DFT results

With r2SCAN, we obtain for the 193Ir Mössbauer spectrum of BiIr2O6 in P-31m an Ir Mössbauer ΔEQ of 1.03 mm/s, an EFG tensor eigenvalue Vzz for Ir of 6.69 ×10²¹ V/m² and a ηQ(Ir) of 0.00.

Calculations on the 197Au nuclear gamma resonance (NGR) spectrum of Pd₈AuSn₆ in R3̄ with r2SCAN yield an Au Mössbauer ΔEQ of 1.86 mm/s, an EFG tensor eigenvalue Vzz for Au of 17.6 ×10²¹ V/m² and a ηQ(Au) of 0.00.

With r2SCAN+rVV10, we obtain for the 197Au nuclear gamma resonance (NGR) spectrum of YbAuBi in P6₃mc an Au Mössbauer ΔEQ of 0.26 mm/s, an EFG tensor eigenvalue Vzz for Au of 2.48 ×10²¹ V/m² and a ηQ(Au) of 0.00.

Calculations on the 193Ir Mössbauer spectrum of Cr5Ir in Cmmm with r2SCAN yield an Ir Mössbauer ΔEQ of 1.62 mm/s, an EFG tensor eigenvalue Vzz for Ir of 10.4 ×10²¹ V/m² and a ηQ(Ir) of 0.30.